DFT results

compound & space group & system & method & remark & result \\
\hline
Co$_3$AgCu & Pm, #6 & Mg-for-Cu substitution (Mg$_{Cu}$) (site 2 of 2), substituted fraction x = 1/8 & PBEsol & - & DOS near E$_F$ (about ±0.4 eV) 1.072 states/eV per atom; degree of spin polarisation around E$_F$ -69.31 %; total magnetization of the cell 39.23 Bohr magnetons; largest single-site spin moment (m$_{max}$) 1.746 Bohr magnetons \\
CsRbNiCl$_5$ & Imm2, #44 & - & PET-OMat-S (machine-learned potential) & - & E$_{form}$ -1.5 eV/atom \\
NaSbSeS & P2/m & - & HSE06 & - & threshold energy for strong absorption (10 per micrometer) 2.188 eV; R(589 nm) 34.52 %; n(589 nm) 3.819; optical constant k at λ = 589 nm 0.327; n(193 nm) 1.171; optical constant k at λ = 193 nm 2.437 \\
MgInAlTe4 & I-4 & Hf substituting for In, 1 in 5 & SevenNet-l3i5 (machine-learned potential) & - & energy of substitution -0.2 eV \\
RuCs$_{2}$Cl$_{2}$Br$_{4}$ & I4/mmm, tetragonal & neutral H interstitial (H$_\text{i}$), 36-atom cell & LDA & - & DOS near E$_F$ (about ±0.4 eV) 0.502 states/eV per atom; degree of spin polarisation around E$_F$ -67.79 %; total magnetization of the cell 7.066 Bohr magnetons; largest single-site spin moment (m$_{max}$) 1.308 Bohr magnetons \\
Zr$_3$Ir$_2$NiZnAl$_2$ & Cm, #8 & Ti-for-Zr substitution (Ti$_{Zr}$) (site 1 of 2), substituted fraction x = 1/9 & PBEsol & - & DOS near E$_F$ (about ±0.4 eV) 0.576 states/eV per atom \\
Cs3RbSr4Sb4 & I4mm & - & PBEsol & - & electron effective mass 0.22 m0 \\
(110) Sr$_2$Sn$_2$Bi surface & Cmmm, #65 & d$_{slab}$ = 4.4 Å & r2SCAN+SOC & doubtful: it includes the strain energy of another functional's geometry & E$_{surf}$ 0.6 J/m2 \\
alpha-KTe & - & Rb substituting for K (site 1 of 2), 1 in 18 & r2SCAN+rVV10 & doubtful: it includes the strain energy of another functional's geometry & energy of substitution 0.0 eV \\
PdNiCu & I4mm, #107 & - & HSE12s & - & DOS near E$_F$ (about ±0.4 eV) 0.279 states/eV per atom; degree of spin polarisation around E$_F$ -26.19 %; largest single-site spin moment (m$_{max}$) 1.468 Bohr magnetons \\
(110) ScNiSn surface & F$\bar{4}$3m, #216 & d$_{slab}$ = 10.8 Å & PBEsol & - & E$_{surf}$ 1.4 J/m2 \\
Ca$_2$Pd$_2$Cu & Immm, #71 & neutral Pd vacancy (V$_{Pd}$), 30-atom supercell, elemental reference states & PET-MAD-S 1.6 (machine-learned potential) & - & ΔE$_f$ 2.0 eV \\
Cu3AsS4 & P-43m & neutral S vacancy, 32-atom cell & BEEF-vdW & - & DOS near E$_F$ (about ±0.4 eV) 0.365 states/eV per atom \\
NbPd & C2/m & (100) surface, 4.5 Å film & r2SCAN & - & mean nearest-neighbor separation 2.631 angstrom; separation of the film's two opposite outermost atomic planes 2.174 angstrom; shortest interatomic distance d$_{min}$ 2.620 angstrom \\
Sr$_7$In$_3$O$_2$ & P2/m, #10 & Bi-for-In substitution (Bi$_{In}$) (next to 2 In and 10 Sr), substituted fraction x = 1/6 & r2SCAN & - & energy of substitution -0.8 eV \\
(010) ZnSiO$_3$ surface & Pnc2, #30 & d$_{slab}$ = 10.8 Å & HSE06 & - & calculated VBM–CBM gap 4.6 eV \\
InAl$_4$AsSb$_3$P & Cm, #8 & - & r2SCAN & - & electron effective mass 0.40 m0 \\
LaSc$_2$BiO$_6$ & Pmm2, #25 & Pb-for-Bi substitution (Pb$_{Bi}$), substituted fraction x = 1/4 & PBEsol & - & energy of substitution 1.5 eV \\
(001) LaSbO$_4$ surface & C2/c, #15 & d$_{slab}$ = 8.2 Å & HISS & - & conduction band minimum below the vacuum level 2.8 eV \\
(10$\bar{1}$0) KRhTe$_2$ surface & P$\bar{3}$m1, #164 & d$_{slab}$ = 14.1 Å & PBEsol & - & ionization energy 4.0 eV \\
Hf$_3$ZrTiSe$_{10}$ & Cm, #8 & free-standing 2D crystal, N = 2 layers & HSE06+D3 & - & conduction band minimum below the vacuum level 5.0 eV \\
W$_2$Ag$_2$CuAl$_3$ & P4mm, #99 & neutral Cu-on-Ag antisite (Cu$_{Ag}$), 32-atom supercell, elemental reference states & PBEsol & - & ΔE$_f$ -0.3 eV \\
Bi$_2$InO$_4$F & C2/m, #12 & - & HSE06 & - & cell length a 10.71 angstrom; b lattice parameter 3.419 angstrom; lattice constant c 6.841 angstrom \\
WCr2 & Fd-3m & neutral Cr vacancy, 24-atom cell & HSE06 & - & DOS near E$_F$ (about ±0.4 eV) 0.664 states/eV per atom \\